Calculated properties

Q: What does DD-r²SCAN give for a substitutional beryllium impurity complexed with a hydrogen interstitial in C [Fd-3m, no. 227] (most stable configuration of each charge state)?
A: The relaxation volume (charge -1, Fermi level at the valence band top) is 5.9 Å³, the relaxation volume (charge -1, Fermi level at the conduction band bottom) is 5.0 Å³, the slope of the formation energy with tensile biaxial strain in the (001) plane (charge -1, Fermi level at the valence band top, minimum over orientations) is -330 meV/%, the slope of the formation energy with tensile biaxial strain in the (001) plane (charge -1, Fermi level at the valence band top, maximum over orientations) is -266 meV/%, the slope of the formation energy with tensile strain under uniaxial stress along [110] (charge -1, Fermi level at the valence band top, minimum over orientations) is -179 meV/% and the slope of the formation energy with tensile strain under uniaxial stress along [110] (charge -1, Fermi level at the valence band top, maximum over orientations) is -100 meV/%.

Q: What does r2SCAN give for Ta on Hf's site next to interstitial N in monoclinic HfO2 [P21/c] (in its lowest form at each charge) (remark: the pair may not be bound; not checked against measurements)?
A: The relaxation volume (charge +2, Fermi level at the valence band top) is -1.8 Å³, the relaxation volume (charge +2, Fermi level at the conduction band bottom) is 0.0 Å³, the slope of the formation energy with tensile biaxial strain in the (001) plane (charge +2, Fermi level at the valence band top) is -6 meV/% and the slope of the formation energy with tensile strain under uniaxial stress along [100] (charge +2, Fermi level at the valence band top) is 66 meV/%.

Task: estimate the HSE06 result for palladium at the tin position in rutile SnO2 [P42/mnm, no. 136] (most stable configuration of each charge state) (remark: not checked against measurements).
Answer: relaxation volume (charge 0) -4.8 Å³, slope of the formation energy with tensile biaxial strain in the (001) plane (charge 0) 78 meV/% and slope of the formation energy with tensile strain under uniaxial stress along [100] (charge 0) 16 meV/%

Task: estimate the r2SCAN result for fluorine at the oxygen position complexed with hafnium at the aluminum position in theta-Al2O3 (most stable configuration of each charge state) (remark: not checked against measurements).
Answer: relaxation volume (charge 0) 13.2 Å³, slope of the formation energy with tensile biaxial strain in the (001) plane (charge 0) -286 meV/% and slope of the formation energy with tensile strain under uniaxial stress along [100] (charge 0) -101 meV/%

Task: estimate the HSE06 result for a substitutional boron impurity complexed with a substitutional sulfur impurity in diamond-cubic Ge (most stable configuration of each charge state).
Answer: relaxation volume (charge +1, Fermi level at the valence band top) -14.0 Å³, relaxation volume (charge +1, Fermi level at the conduction band bottom) -5.9 Å³, slope of the formation energy with tensile biaxial strain in the (001) plane (charge +1, Fermi level at the valence band top) 82 meV/%, slope of the formation energy with tensile strain under uniaxial stress along [110] (charge +1, Fermi level at the valence band top, minimum over orientations) 1 meV/% and slope of the formation energy with tensile strain under uniaxial stress along [110] (charge +1, Fermi level at the valence band top, maximum over orientations) 80 meV/%

Task: estimate the DD-r²SCAN result for sodium at the cadmium position in zinc-blende CdTe [F-43m, no. 216] (most stable configuration of each charge state) (remark: not checked against measurements).
Answer: relaxation volume (charge -1, Fermi level at the valence band top) 7.3 Å³, relaxation volume (charge -1, Fermi level at the conduction band bottom) -6.1 Å³, slope of the formation energy with tensile biaxial strain in the (001) plane (charge -1, Fermi level at the valence band top) -13 meV/% and slope of the formation energy with tensile strain under uniaxial stress along [110] (charge -1, Fermi level at the valence band top) -6 meV/%

Q: What does HSE06 give for a cobalt interstitial in Si2N2O [Cmc21, no. 36] (most stable configuration on the diffusion path) (remark: a rival form or path lies close; not checked against measurements)?
A: The relaxation volume (charge +1, Fermi level at the valence band top) is -5.3 Å³ and the relaxation volume (charge +1, Fermi level at the conduction band bottom) is 3.9 Å³.

Q: What does r2SCAN give for C migration by the interstitial mechanism in TiB2 [P6/mmm] (at the highest saddle for diffusion in three dimensions, C next to 2 B, host B displaced off the lattice sites) (remark: rough, from a coarse k-mesh)?
A: The relaxation volume is 11.8 Å³.